First-principles data

Q: What does LDA give for a freestanding sheet of α-SnO [P4/nmm] (3-layer slab)?
A: The cleavage energy Ecl is 0.50 J/m^2.